Computed values

Formula; Symmetry; Theory; Result
CsIr3O6; P-31m; r²SCAN; formation energy -0.95 eV/atom
Co5BeGa4; P4/mmm, #123; r²SCAN; "density 8.74 g/cm³; energy above competing phases 12 meV/atom; cohesive energy 4.05 eV/atom; states at Fermi level 0.25 per eV per atom"